crystal	space group	method	result
ordered Ba0.5Sr0.5Si2	F-43m	HSE	volume 24.3 Å³/atom
MoSi2-type PdTi2	-	RPA@r2SCAN	formation energy -0.46 eV/atom